Simulation summary

DFT (r2SCAN) predicts that AgScZr [C2/m] has an E_f of -0.12 eV/atom.
DFT (r2SCAN) gives Sc4ZnGaAl2 [R-3m] a real part of the relative permittivity at 633 nm of -0.74 and an imaginary part of the relative permittivity at 633 nm of 27.